According to ωB97M-V//ωB97X-D3(BJ), the gas-phase dissociation YCp2(SH)⁻ → YCp(SH)⁻ + Cp (remark: not checked against measurements) has a dissociation energy (T = 0 K) of 4.20 eV.